Simulation summary

- PbBi11F36 [C2]: r2SCAN0 (remark: the magnetic order is undecided) magnetization M 0.02 Bohr magnetons per atom